Computed values

When the (10-10) Sc2Mn3Ge surface in No. 194 (12.7 Å film) is calculated with DFT (r2SCAN), the N(E) within ~0.2 eV of EF is 1.034 states/eV per atom, the near-EF spin polarization is -7.49 % and the largest on-site spin moment is 3.767 μ_B.
When the (110) surface of Co2ZnSi in P4/mmm (15.2 Å film) is calculated with DFT (r2SCAN), the N(E) within ~0.2 eV of EF is 0.620 states/eV per atom.
We ran r2SCAN+SOC on Mo2BC in No. 63 and found that its N(E) within ~0.2 eV of EF is 0.367 states/eV per atom.
We ran DFT (LDA) on the (10-10) Mg3Y3IrPt2 surface in No. 189 (12.6 Å film) and found that its N(E) within ~0.2 eV of EF is 0.643 states/eV per atom.
We ran hybrid DFT (HSE06) on the (1 0 0) ScPd2In7 surface in No. 139 (9.0 Å film) (remark: doubtful) and found that its N(E) within ~0.2 eV of EF is 0.482 states/eV per atom.
When the (0 1 0) HfTiGe4 surface in No. 38 (7.4 Å film) is calculated with vdW-DF2, the N(E) within ~0.2 eV of EF is 0.732 states/eV per atom.
We ran DFT-PBEsol on the (1 0 0) SrPdAgSi2 surface in No. 119 (4.3 Å film) and found that its N(E) within ~0.2 eV of EF is 0.472 states/eV per atom.
We ran hybrid DFT (HSE06) on the (0 1 0) Y3Pt2Ni surface in No. 11 (8.7 Å film) and found that its N(E) within ~0.2 eV of EF is 0.481 states/eV per atom.